Calculated properties

Crystal & Case & Theory & Remark & Result \\
\hline
gas-phase dissociative ionization e⁻ + MoCl5(NHMe) → MoCl5 + NHMe⁺ (rearranged) + 2 e⁻ & - & ωB97M-V//ωB97X-D3(BJ) & not checked against measurements; far from the other functionals & thermodynamic threshold energy at 0 K 7.15 eV \\
vacuum-separated HfO2 (-111) slab containing 6 cation layers and constructed from the monoclinic structure (space group P21/c) & bare, defects per 44 Å²: 2 La on Hf and 1 V_O, dopant position: cation layer 2 (surface = 1) & one-shot HSE06 on r2SCAN+rVV10 orbitals and geometries & not checked against measurements & E_sol (from h-La2O3, releasing m-HfO2) 0.832 eV per La \\